DFT results

When Co₂NBr (P3m1, #156) (on the lattice of Co2NCl) is calculated with PBE (remark: doubtful), the mean distance to the nearest neighbour is 1.950 Å and the mean distance from the Br site to its 4 nearest neighbours is 2.446 Å.